crystal, space group, theory, V/N [Å³ per atom]
TiAgZnGa, "Pmmm, #47", MS-B86bl, 16